First-principles data

According to HSE06, BaLaZnTaO6 in Pc has a theoretical direct band gap of 5.58 eV, a theoretical energy gap including spin-orbit interaction of 5.50 eV, a crystallographic density Dx of 7.73 g cm⁻³ and a ΔE vs. competing phases of 47 meV atom⁻¹.

According to HSE06, ordered K0.5Na0.5LaVO4 in P4/nmm has a theoretical direct band gap of 3.05 eV.

According to r2SCAN, CuGeB6 in Cmce has a theoretical direct band gap of 1.22 eV.

At the HSE06 level, LuPuO4 in Fddd shows a theoretical direct band gap of 2.28 eV.

At the HSE06 level, ordered Cd0.8Zn0.2S in P3m1 shows a theoretical direct band gap of 2.26 eV and a theoretical energy gap including spin-orbit interaction of 2.23 eV.

At the HSE06 level, Mg27Te16Se7S4 in R3m shows a theoretical direct band gap of 3.03 eV.

At the HSE06 level, CsLiO in Pnma shows a theoretical direct band gap of 3.85 eV, a theoretical energy gap including spin-orbit interaction of 3.70 eV, a crystallographic density Dx of 4.41 g cm⁻³ and a ΔE vs. competing phases of 52 meV atom⁻¹.

According to HSE06, Na3V(SO4)3 in R3c has a theoretical direct band gap of 3.38 eV.

According to HSE06, Lu8O11 in P1 has a theoretical direct band gap of 1.60 eV.

According to HSE06, Y2AlN3 in Pnma has a theoretical direct band gap of 2.23 eV and a theoretical energy gap including spin-orbit interaction of 2.12 eV.

At the HSE06 level, LiAgMgZn3Al2O8 in P1 shows a theoretical direct band gap of 3.12 eV and a theoretical energy gap including spin-orbit interaction of 2.74 eV.

According to r2SCANh, Bi2O3 in P21212 has a theoretical direct band gap of 3.33 eV, a crystallographic density Dx of 8.60 g cm⁻³ and a ΔE vs. competing phases of 34 meV atom⁻¹. When Bi2O3 (α (bismite), P21/c) is measured, the density is 9.371 g/cm³ (X-ray). When Bi2O3 (β, tetragonal, P-421c) is measured, the band gap is 2.58 eV.

According to HSE06, LiCuZnGeS4 in I-4 has a theoretical direct band gap of 2.88 eV and a theoretical energy gap including spin-orbit interaction of 2.87 eV.

At the r2SCAN+U+rVV10 level, Zn(NO3)2 in I-42d shows a theoretical direct band gap of 4.13 eV.

At the HSE06 level, AcVO3 in C2/c shows a theoretical direct band gap of 2.78 eV, a crystallographic density Dx of 8.66 g cm⁻³ and a ΔE vs. competing phases of -143 meV atom⁻¹.

At the r2SCAN+U level, inverse spinel NiAl2O4 in Imma shows a theoretical direct band gap of 4.05 eV.

According to HSE06, N2O4 in P21/c has a theoretical direct band gap of 4.28 eV.

According to HSE06, SnGe2S3 in P21/m has a theoretical direct band gap of 1.07 eV and a theoretical energy gap including spin-orbit interaction of 0.69 eV.

At the HSE06 level, Ag2BeSnSe4 in I-4 shows a theoretical direct band gap of 1.43 eV and a theoretical energy gap including spin-orbit interaction of 1.37 eV.

At the HSE06 level, Mg2GeO4 in Imma shows a theoretical direct band gap of 5.11 eV, a theoretical energy gap including spin-orbit interaction of 4.97 eV, a crystallographic density Dx of 4.27 g cm⁻³ and a ΔE vs. competing phases of 44 meV atom⁻¹. As measured, Mg2GeO4 (olivine, Pnma) has a density of 4.018 g/cm³ (298 K). As measured, Mg2GeO4 (spinel, Fd-3m) has an optical gap of 5.1 eV (film, spectroscopic ellipsometry).

According to HSE06+D3, InGaAl4Te6 in Cm has a theoretical direct band gap of 1.67 eV, a theoretical energy gap including spin-orbit interaction of 0.97 eV, a crystallographic density Dx of 4.87 g cm⁻³ and a ΔE vs. competing phases of 36 meV atom⁻¹.

According to HSE06, ZnMoO4 in Cmcm has a theoretical direct band gap of 5.21 eV. In experiments on ZnMoO4 (wolframite, P2/c), the band gap is 3.22 eV.

At the HSE06 level, KHC2O in P1 shows a theoretical direct band gap of 0.64 eV.

According to HSE06, ScAlSF4 in P4/mmm has a theoretical direct band gap of 2.21 eV.

At the HSE06 level, SiSbAs in Pbam shows a theoretical direct band gap of 1.50 eV and a theoretical energy gap including spin-orbit interaction of 1.34 eV.

At the HSEsol level, CaCdBe(SO4)F4 in I-4m2 shows a theoretical direct band gap of 6.61 eV, a crystallographic density Dx of 3.89 g cm⁻³ and a ΔE vs. competing phases of 29 meV atom⁻¹.

At the HSE06 level, KCuO in Ibca shows a theoretical direct band gap of 3.35 eV and a crystallographic density Dx of 3.30 g cm⁻³. Experimentally, KCuO (KAgO type, I-4m2) has a density of 3.27 g/cm³ (directly measured density).

According to r2SCAN+rVV10, Tl(IO3)(SeO4) in P21 has a theoretical direct band gap of 2.67 eV.

At the HSE06 level, Ba3Cd4O7 in C2/m shows a theoretical direct band gap of 2.51 eV and a theoretical energy gap including spin-orbit interaction of 1.94 eV.

According to HSE06, Ca2(O2)(OH)2 in R-3m has a theoretical direct band gap of 4.92 eV.

According to HSE06, NaAlSnP2 in Pnma has a theoretical direct band gap of 1.73 eV.

At the HSE06 level, ZnBe3Te4 in I-42m shows a theoretical direct band gap of 2.72 eV and a theoretical energy gap including spin-orbit interaction of 2.41 eV.